Calculated properties

the reaction CH3C(O)O* + O* → CH2C(O)O* + OH* on Mo(110) by RPBE//rev-vdW-DF2 => activation barrier from the separately adsorbed reactants 1.46 eV
reaction RuCl* + H* → Ru* + HCl* on Ru(0001) by rev-vdW-DF2 (remark: this method missed its lab check; probably too high; only an estimate, as no saddle converged) => activation barrier from the separately adsorbed reactants 1.97 eV